Computed values

the reaction Rh(EtCp)(chd)* → Rh(chd)* + (EtCp)* on Rh(211) precovered with 1.1 (EtCp) per nm² (1.78 nm² cell, chd: 1,3-cyclohexadiene) was studied in optB88-vdW//rev-vdW-DF2 (remark: the same calculation in rev-vdW-DF2 missed its lab check on clean surfaces' barriers; DFT didn't follow the whole path), where its energy of the transition state relative to the gas-phase reactant equals -3.14 eV.
the elementary step HCOOH* → HCO* + OH* on Mo(110) at an O precoverage of 6.2 nm⁻² (1.12 nm² cell) was studied in r2SCAN+rVV10//rev-vdW-DF2 (remark: the same calculation in rev-vdW-DF2 missed its lab check on clean surfaces' barriers; the layer rearranges into a higher form than its reference, and a lower one may exist; any barrier to entering the layer is left out), where its energy of the transition state relative to the gas-phase reactant equals -1.16 eV.
the reaction Ru(CH2CHCHCH2)(PhEt)* → Ru(cyclo[C(CH2CH2)CHCHCHCHCH])(CH2CHCHCH2)* + H* on Ru(10-15) precovered with 11.8 H per nm² (1.69 nm² cell, PhEt: ethylbenzene) was studied in rev-vdW-DF2 (remark: this method missed its lab check on clean surfaces' barriers), where its energy of the transition state relative to the gas-phase reactant equals -1.90 eV.
Within rev-vdW-DF2, the reaction TiCpCl3* → TiCl3* + (Cp)* on Si-terminated C54-TiSi2(111) precovered with 7.3 CH3 per nm² (1.36 nm² cell) (remark: this method missed its lab check on clean surfaces' barriers; the surface itself rearranges; counts from the reactant's rearranged layer; the top may be too high, as its layer is in a higher form than the reactant's; may include a further rebuilding of the surface; only an estimate, as no saddle converged) is found to have an energy of the transition state relative to the gas-phase reactant of 2.46 eV and an energy of the transition state less that on the clean surface, both relative to the gas of 2.13 eV.
Within r2SCAN+rVV10//rev-vdW-DF2, the reaction Al(CH3)3* → Al(CH3)2* + CH3* on Al-terminated γ-TiAl(110) precovered with 6.6 I per nm² (1.37 nm² cell) (remark: the same calculation in rev-vdW-DF2 missed its lab check on clean surfaces' barriers; the saddle has no imaginary mode on a rigid slab; the surface itself rearranges; the layer rearranges into a higher form than its reference, and a lower one may exist; may include a further rebuilding of the surface; getting through the layer probably has a higher barrier; the slab's lower magnetic state isn't used) is found to have an energy of the transition state relative to the gas-phase reactant of 0.91 eV.
the reaction IrCl(CO)3* → IrCl(CO)2* + CO* on Si-terminated IrSi(011) (axes b < a < c) precovered with 7.6 CH3 per nm² (1.57 nm² cell) was studied in optB88-vdW//rev-vdW-DF2 (remark: the same calculation in rev-vdW-DF2 missed its lab check on clean surfaces' barriers; the layer rearranges into a higher form than its reference, and a lower one may exist; any barrier to entering the layer is left out), where its energy of the transition state relative to the gas-phase reactant equals 0.45 eV.
Within r2SCAN+rVV10//rev-vdW-DF2, the decomposition of WO2Cl2* to WO2Cl* + Cl* over silicon-terminated tetragonal WSi2(112) with preadsorbed oxygen (12.1 atoms/nm²) (1.24 nm² cell) (remark: the same calculation in rev-vdW-DF2 missed its lab check on clean surfaces' barriers; the saddle has no imaginary mode on a rigid slab; the surface itself rearranges; the layer rearranges into a higher form than its reference, and a lower one may exist; may include a further rebuilding of the surface) is found to have an energy of the transition state relative to the gas-phase reactant of -0.66 eV and an energy of the transition state less that on the clean surface, both relative to the gas of 1.88 eV.
Within optB88-vdW//rev-vdW-DF2, the reaction Al(CH3)3* → Al(CH3)2* + CH3* on Al/Ir-terminated IrAl(110) precovered with 9.8 F per nm² (1.02 nm² cell) (remark: the same calculation in rev-vdW-DF2 missed its lab check on clean surfaces' barriers; the layer has a lower arrangement that the search missed; the surface itself rearranges; the layer rearranges into a higher form than its reference, and a lower one may exist; the search may have missed a lower arrangement of the layer; may include a further rebuilding of the surface; an earlier saddle may be higher) is found to have an energy of the transition state relative to the gas-phase reactant of -2.27 eV.
Within r2SCAN+rVV10//rev-vdW-DF2, the reaction Ti(N(CH3)2)2Cl2* → Ti(N(CH3)2)2Cl* + Cl* on Al-terminated Al3Ti(110) precovered with 2.9 CH3CH(CH2)CH3 per nm² (1.4 nm² cell) (remark: the same calculation in rev-vdW-DF2 missed its lab check on clean surfaces' barriers; the barrier may be too high, as the path starts above the reactants' lowest state; the layer rearranges into a higher form than its reference, and a lower one may exist; the search may have missed a lower arrangement of the layer) is found to have an energy of the transition state relative to the gas-phase reactant of -0.60 eV and an energy of the transition state less that on the clean surface, both relative to the gas of 1.20 eV.
the reaction Ni(iPr-dad)2* → Ni(CH3CH(CH3)NCHCHNC(CH3)CH3)(iPr-dad)* + H* on Al/Ni-terminated NiAl(110) precovered with 1.8 CH3CH(CH2)CH3 per nm² (1.64 nm² cell, iPr-dad: 1,4-diisopropyl-1,4-diazabutadiene) was studied in rev-vdW-DF2 (remark: this method missed its lab check on clean surfaces' barriers; any barrier to entering the layer is left out), where its energy of the transition state relative to the gas-phase reactant equals -0.35 eV.
Within RPBE//rev-vdW-DF2, Zn(C2H5)Cl* dissociation into ZnCl* and C2H5* on Ir(111) is found to have an energy of the transition state relative to the gas-phase reactant of 0.13 eV.
the reaction SiCl3N(C(CH3)(NCH3))(CH3)* → SiCl2N(C(CH3)(NCH3))(CH3)* + Cl* on Ni/Si-terminated NiSi(010) (axes b < a < c) was studied in r2SCAN+rVV10//rev-vdW-DF2 (remark: the same calculation in rev-vdW-DF2 missed its lab check; the saddle is mainly another motion than the bond's breaking), where its energy of the transition state relative to the gas-phase reactant equals -1.36 eV.
Within RPBE//rev-vdW-DF2, the decomposition of SiH3CH3* to SiH2CH3* + H* over silicon-terminated tetragonal MoSi2(112) with preadsorbed fluorine (16.9 atoms/nm²) (1.24 nm² cell) (remark: the layer has a lower arrangement that the search missed; the surface itself rearranges; the layer rearranges into a higher form than its reference, and a lower one may exist; may include a further rebuilding of the surface; only an estimate, as no saddle converged) is found to have an energy of the transition state relative to the gas-phase reactant of 2.15 eV.
Within RPBE//rev-vdW-DF2, the reaction SiH3N(CH3)2* → SiH2N(CH3)2* + H* on Si-terminated PtSi(011) (axes b < a < c) precovered with 3.8 CH2CHCH2 per nm² (1.58 nm² cell) (remark: any barrier to entering the layer is left out) is found to have an energy of the transition state relative to the gas-phase reactant of 1.60 eV.
Within rev-vdW-DF2, the reaction Ni(CH2CHCH2)2* → Ni(CH2CHCH2)* + CH2CHCH2* on Ni-terminated δ-Ni2Si(100) (axes b < a < c) precovered with 4.8 I per nm² (1.05 nm² cell) (remark: this method missed its lab check on clean surfaces' barriers; the layer rearranges into a higher form than its reference, and a lower one may exist) is found to have an energy of the transition state relative to the gas-phase reactant of -0.76 eV.